Computed values

| crystal | system | method | WBI(Ga–As_leaving) | charge of the central Ga in Knizia's intrinsic atomic orbital scheme [e] | net atomic charge of the leaving As from IAO population analysis [e] |
|---|---|---|---|---|---|
| first reaction intermediate as aqueous H2O2 oxidizes the Ga-As bond of Ga(OH)2(H2O)-AsH2 (a GaAs cluster model) | 1 further explicit water, etchant at 1 mol/L, multistep oxidation; at this point: with the bond whole and a new group other than water on the metal | ωB97M-V/SMD//B3LYP-D4 | 0.99 | 1.06 | -0.10 |